First-principles data

Compound; Space group; Case; Method; Result
monoclinic ordered Ge₀.₅Si₀.₅O₂; P2₁/c, #14; (001)-oriented surface, film 9.4 angstroms in thickness; PBE+D3(BJ); electron affinity χ 4.47 eV
Hf2CN; P-3m1; -; DFT-LDA; "average DOS within approximately ±0.2 eV of the Fermi level 0.292 states/eV per atom; Fermi velocity averaged over the Fermi surface 5.526 10⁵ m/s"
Co₂Pd; -; (001)-oriented film, parent-cubic {110} orientation, thickness of about 12 Å, with replacement of the outermost cobalt by nickel; DFT (PBEsol); total magnetic moment per atom 1.05 μB/atom
D023 hafnium trialuminide; -; Sc incorporated on the Hf sublattice, 1 of 10 replaced; DFT (PBE); average DOS within approximately ±0.4 eV of the Fermi level 0.279 states/eV per atom